Calculated properties

Formula; Theory; Remark; Result
10^17.9 cm⁻³ Mg-doped GaAs from growth at 750 °C and anion share 0.5; our DFT code (r²SCAN); -; "common logarithm of the number of holes per cubic centimeter 17.85; chemical potential excess over saturation -0.541 eV"
10^20.7 cm⁻³ Nb-doped WS2 from growth at 1100 °C and anion share 0.65; VASP (PBEsol); -; "common logarithm of the number of holes per cubic centimeter 20.70; acceptor ionization energy 0.110 eV; chemical potential excess over saturation -0.117 eV"
Si, doped with 10^19.1 cm⁻³ Ga, grown at 700 °C with 10^−2.5 bar of hydrogen, annealed at 400 °C; VASP (PBEsol with hybrid band edges); -; "common logarithm of the number of holes per cubic centimeter 19.10; log10 of the compensating charge concentration in cm⁻³ 13.45; log10 of the solubility limit in cm⁻³ 18.90; chemical potential excess over saturation 0.0756 eV"
4H-SiC, doped with 10^18.7 cm⁻³ Al, grown at 1700 °C with anion share 1; HSE06 defect energies in mass action; -; "common logarithm of the number of holes per cubic centimeter 17.57; log10 of the compensating charge concentration in cm⁻³ 13.55; chemical potential excess over saturation -0.694 eV"
10^16.1 cm⁻³ Cd-doped GaSe from growth at 500 °C and anion share 1; VASP (PBEsol); -; "common logarithm of the number of holes per cubic centimeter 16.09; acceptor ionization energy 0.0635 eV; log10 of the compensating charge concentration in cm⁻³ 13.69; log10 of the solubility limit in cm⁻³ 16.75; chemical potential excess over saturation -0.105 eV"
solid solution of 50 mol% GaSb in GaAs, Zn-doped at a level of 10^16.4 cm⁻³, after growth at 550 °C with anion share 0.3; VASP (PBEsol with hybrid band edges); -; "common logarithm of the number of holes per cubic centimeter 16.50; acceptor ionization energy 0.0165 eV; log10 of the solubility limit in cm⁻³ 19.58; chemical potential excess over saturation -0.992 eV"
silicon with gallium and tin concentrations of 10^20.25 and 10^20.6 cm⁻³ respectively, grown at 900 °C under a hydrogen partial pressure of 10^0 bar and post-annealed at 725 °C; VASP (PBEsol with hybrid band edges); -; "common logarithm of the number of holes per cubic centimeter 20.24; acceptor ionization energy 0.0431 eV; chemical potential excess over saturation 0.376 eV"
solid solution of 10 mol% CuBr in CuI, S-doped at a level of 10^18 cm⁻³, after growth at 250 °C with anion share 1; VASP (PBEsol with hybrid band edges); -; "common logarithm of the number of holes per cubic centimeter 19.04; acceptor ionization energy 0.354 eV; log10 of the compensating charge concentration in cm⁻³ 17.83; log10 of the solubility limit in cm⁻³ 18.44; chemical potential excess over saturation -0.0235 eV"
10^18.25 cm⁻³ Na-doped SnSe from growth at 700 °C and anion share 1; our DFT code (r²SCAN); -; "common logarithm of the number of holes per cubic centimeter 20.40; log10 of the compensating charge concentration in cm⁻³ 15.57; log10 of the solubility limit in cm⁻³ 20.67; chemical potential excess over saturation -0.574 eV"
BAs, doped with 10^18.55 cm⁻³ Be, grown at 900 °C with anion share 0.1; VASP (PBEsol); -; "common logarithm of the number of holes per cubic centimeter 18.51; log10 of the solubility limit in cm⁻³ 19.87; chemical potential excess over saturation -0.529 eV"
silicon–germanium with 5% germanium content, grown at 700 °C and doped with boron to 10^19.23 atoms/cm³; VASP (PBEsol); -; "common logarithm of the number of holes per cubic centimeter 19.23; chemical potential excess over saturation 0.0232 eV"
10^18 cm⁻³ Li-doped ZnSe from growth at 500 °C and anion share 1; VASP (PBEsol); -; "common logarithm of the number of holes per cubic centimeter 17.76; log10 of the compensating charge concentration in cm⁻³ 14.47; chemical potential excess over saturation -0.384 eV"
Si, doped with 10^20.25 cm⁻³ B, grown at 500 °C with 10^0 bar of hydrogen, annealed at 500 °C; VASP (PBEsol with hybrid band edges); -; "common logarithm of the number of holes per cubic centimeter 20.24; log10 of the compensating charge concentration in cm⁻³ 12.03; chemical potential excess over saturation 0.757 eV"
Ga-doped Ge (10^20.55 cm⁻³) grown at 900 °C; VASP (PBEsol); -; "common logarithm of the number of holes per cubic centimeter 20.55; acceptor ionization energy 0.00790 eV"
10^20.46 cm⁻³ Nb-doped MoTe2 from growth at 800 °C and anion share 0.6; our DFT code (r²SCAN); -; "common logarithm of the number of holes per cubic centimeter 20.46; acceptor ionization energy 0.0649 eV; log10 of the solubility limit in cm⁻³ 21.07; chemical potential excess over saturation -0.282 eV"
ZnTe, doped with 10^17.5 cm⁻³ As, grown at 320 °C with anion share 0.3; VASP (PBEsol with hybrid band edges); -; "common logarithm of the number of holes per cubic centimeter 17.41; log10 of the compensating charge concentration in cm⁻³ 13.01; log10 of the solubility limit in cm⁻³ 16.95; chemical potential excess over saturation 0.127 eV"
GaP, doped with 10^16.95 cm⁻³ Mg, grown at 850 °C with anion share 0.7; VASP (PBEsol); -; "common logarithm of the number of holes per cubic centimeter 16.93; acceptor ionization energy 0.0392 eV; log10 of the compensating charge concentration in cm⁻³ 13.56; chemical potential excess over saturation -0.656 eV"
aluminum-doped 4H-SiC with a doping concentration of 10^19.65 cm⁻³, annealed at 1200 °C after growth at 1550 °C, an anion share of 0.5 and a hydrogen pressure of 10^−1 bar; VASP (PBEsol with hybrid band edges); hydrogen from H2 or its compound with the anion, whichever gives it the lower chemical potential; "common logarithm of the number of holes per cubic centimeter 16.73; log10 of the compensating charge concentration in cm⁻³ 17.8; log10 of the solubility limit in cm⁻³ 19.24; chemical potential excess over saturation 0.245 eV"
10^19.3 cm⁻³ Zn-doped GaSb from growth at 700 °C and anion share 0.5; our DFT code (r²SCAN); -; "common logarithm of the number of holes per cubic centimeter 19.35; acceptor ionization energy 0.0106 eV; log10 of the compensating charge concentration in cm⁻³ 12.73; chemical potential excess over saturation -0.767 eV"
Al-doped Ge (10^20.2 cm⁻³) grown at 690 °C; HSE (25% exact exchange in Si, 33% in Ge) defect energies with mass action; -; "common logarithm of the number of holes per cubic centimeter 20.20; chemical potential excess over saturation -0.155 eV"
10^20.5 cm⁻³ Nb-doped MoS2 from growth at 1100 °C and anion share 0.8; VASP (PBEsol); -; "common logarithm of the number of holes per cubic centimeter 20.50; log10 of the solubility limit in cm⁻³ 20.95; chemical potential excess over saturation -0.343 eV"
CdTe, doped with 10^16.9 cm⁻³ Li and 10^17 cm⁻³ Cl, grown at 400 °C with anion share 0.3; VASP (PBEsol); -; "common logarithm of the number of holes per cubic centimeter 14.43; acceptor ionization energy 0.0498 eV; log10 of the compensating charge concentration in cm⁻³ 17.18; chemical potential excess over saturation 0.245 eV"
10^18.83 cm⁻³ Be-doped GaSb from growth at 400 °C and anion share 0.7; VASP (PBEsol with hybrid band edges); -; "common logarithm of the number of holes per cubic centimeter 18.83; acceptor ionization energy 0.0101 eV; log10 of the compensating charge concentration in cm⁻³ 13.11; chemical potential excess over saturation -0.176 eV"
10^18 cm⁻³ Ta-doped WSe2 from growth at 1100 °C and anion share 0.1; VASP (PBEsol with hybrid band edges); -; "common logarithm of the number of holes per cubic centimeter 17.27; acceptor ionization energy 0.158 eV; log10 of the solubility limit in cm⁻³ 20.84; chemical potential excess over saturation -1.40 eV"